Calculated properties

At the r2SCAN meta-GGA level, Ti₃Rh₄Cu (P4/mmm, #123) shows an average interband dielectric loss factor ε″ over the 800–2500 nm band of 36.